Relaxed structures from a DFT study of the aqueous cleavage of the Si-C bond of SiF3-CH2SiH3 (a cluster model of SiC or SiCO) by water (helped by NH3); 3 further explicit waters

They can include metastable forms and fragments. Learned potentials proposed many of the starting structures.

The reactants' complex (1 C, 3 F, 16 H, 1 N, 4 O and 2 Si atoms, singlet), relaxed in B3LYP-D4 in a continuum of water:
27
pbc="F F F"
F 0.666 2.943 -0.376
Si -0.218 2 -1.314
F -0.188 2.709 -2.749
F -1.726 2.166 -0.815
C 0.36 0.286 -1.382
Si 2.16 -0.022 -1.851
O 1.287 -1.694 1.474
N -2.807 -1.243 -0.8
O -1.408 -1.185 1.52
O 2.086 0.864 2.091
O -0.682 1.428 2.228
H -0.279 -0.246 -2.11
H 0.178 -0.173 -0.397
H 3.065 0.615 -0.863
H 2.442 0.548 -3.192
H 2.412 -1.481 -1.879
H -3.113 -0.301 -1.055
H 2.533 1.233 1.314
H -3.644 -1.83 -0.782
H -2.228 -1.58 -1.573
H 1.489 -2.343 2.164
H 0.302 -1.59 1.495
H -1.945 -1.231 0.657
H 1.887 -0.074 1.849
H 0.295 1.344 2.182
H -1 0.53 1.985
H -1.924 -1.672 2.179

The products' complex (1 C, 3 F, 16 H, 1 N, 4 O and 2 Si atoms, singlet), relaxed in B3LYP-D4 in a continuum of water:
27
pbc="F F F"
F 1.956 -2.718 0.013
Si 2.154 -1.017 0.053
F 3.783 -1.222 0.032
F 2.362 0.66 0.082
C -2.065 -0.312 -0.014
Si -1.958 -2.177 0.008
O 1.385 -0.93 1.538
N 0.235 1.626 -2.009
O -0.311 2.959 0.391
O 1.354 -0.857 -1.411
O 0.144 1.296 2.508
H -1.075 0.129 0.168
H -2.434 0.047 -0.988
H -1.103 -2.681 -1.099
H -1.382 -2.666 1.288
H -3.305 -2.791 -0.147
H 1.068 -1.778 1.88
H 0.895 2.17 -2.575
H -0.701 0.996 2.876
H 0.639 0.68 -1.816
H 0.049 2.129 -1.105
H 0.273 3.72 0.529
H -0.145 2.364 1.168
H 0.995 -1.679 -1.776
H -2.75 0.047 0.771
H -0.642 1.526 -2.53
H 0.579 0.476 2.167

An intermediate (1 C, 3 F, 16 H, 1 N, 4 O and 2 Si atoms, singlet), relaxed in B3LYP-D4 in a continuum of water:
27
pbc="F F F"
F -0.633 -1.89 -0.41
Si 0.218 -0.423 -0.876
F 1.346 -0.775 0.272
F 1.053 1.064 -1.188
C 0.446 -1.026 -2.626
Si -0.935 -0.517 -3.781
O -0.443 2.064 1.854
N 0.522 -0.199 3.189
O -0.985 -2.381 2.23
O 1.953 2.843 0.659
O -1.106 0.49 -0.377
H 1.384 -0.627 -3.045
H 0.5 -2.126 -2.647
H -1.042 0.963 -3.873
H -2.246 -1.041 -3.314
H -0.703 -1.04 -5.155
H 0.39 2.479 1.534
H -0.778 1.59 1.061
H 0.479 -0.108 4.209
H 0.164 0.68 2.734
H 1.496 -0.353 2.908
H -1.933 -2.312 2.424
H -0.058 -1.016 2.88
H 1.983 3.725 0.259
H 1.705 2.239 -0.075
H -0.913 -2.257 1.258
H -1.865 -0.046 -0.104
